Computed values

## CaMgTe4 (P21/c)
r²SCAN results
calculated band gap: 1.7 eV

## Mn2CdSi (P4/mmm), (110)-oriented surface, 7.7 Å thick film
PET-OMat-S (machine-learned potential) results
surface energy: 1.1 J m⁻²

## Al4Hf3C6 (R-3m), substitutional Sn on the Al site (Sn_Al) (site 1 of 2), 25% Sn-doped
GGA-PBE results
electronic DOS in a window of about ±0.4 eV centered on the Fermi energy: 0.083 states/eV per atom

## ordered In0.75Ga0.25Se (Pm)
PBE+D3(BJ) results
mean bond length at the Se site for 3-fold coordination: 2.617 Å